{"formula": "SrLa2S2F4", "sg": "I4/mmm", "xc": "PBEsol+D3", "theoretical energy gap [eV]": 1.64}
{"formula": "Ru2MoAl7Co", "sg": "Cm", "xc": "r2SCAN", "net spin moment [Bohr magnetons per atom]": 0.16}
{"formula": "Cs2CaMn2Te4", "sg": "C2/m", "case": "+2.4% biaxial strain in the (010) plane", "xc": "r2SCAN", "cell volume per atom [A^3/atom]": 38.6}
{"formula": "Ti2CoRuSi2 (titanium cobalt ruthenium silicide)", "sg": "No. 160", "xc": "HISS", "theoretical energy gap [eV]": 0.00}
{"formula": "CrCu5", "sg": "Cmmm", "xc": "PBEsol", "net spin moment [Bohr magnetons per atom]": 0.61}
{"formula": "TiHfS3Se", "sg": "No. 6", "xc": "rev-vdW-DF2", "formation energy [eV/atom]": -1.49}
{"formula": "SnMgP2O8", "sg": "No. 12", "xc": "PBEsol", "cell volume per atom [A^3/atom]": 11.5}
{"formula": "HfZr5O6 (hafnium zirconium oxide)", "sg": "No. 189", "xc": "HISS+SOC", "theoretical energy gap [eV]": 0.00}
{"formula": "AgCu2I4 (silver copper iodide)", "sg": "No. 111", "case": "(110) in-plane biaxial strain of +2%", "xc": "GFN1-xTB (tight binding)", "average DOS within approximately ±0.2 eV of the Fermi level [states/eV per atom]": 1.266, "strain energy per atom [meV/atom]": 3.440, "mean biaxial stress (tension positive) [GPa]": 0.743}
{"formula": "CdLi2SiTe4", "sg": "No. 121", "xc": "HSE06", "remark": "doubtful", "electron band mass [mₑ]": 0.18}
{"formula": "C20H8F2Mn2O8S2", "sg": "P-1", "xc": "r²SCAN+rVV10", "cell volume per atom [A^3/atom]": 12.5}
{"formula": "intermetallic MgAu2Ga", "sg": "No. 194", "case": "+1.5% biaxial (11-20) strain at constant perpendicular cell length", "xc": "r2SCAN", "theoretical energy gap [eV]": 0.00}
{"formula": "La4AgO7 (lanthanum silver oxide)", "sg": "No. 12", "xc": "PBEsol", "cell volume per atom [A^3/atom]": 15.3}
{"formula": "TaSiGe", "sg": "P3112", "case": "-2.4% uniaxial strain along [0001]", "xc": "HSE06", "theoretical energy gap [eV]": 0.00, "measured": "unstrained TaSiGe (phase not stated): band gap 0 eV (metallic, no gap)"}
{"formula": "F", "sg": "No. 12", "xc": "r²SCAN-L", "remark": "doubtful", "direction-averaged hole mass m_h (harmonic mean) [mₑ]": 4.050}
{"formula": "GeSi7", "sg": "P-4m2", "xc": "PET-OMAD-S (machine-learned potential)", "cell volume per atom [A^3/atom]": 20.3}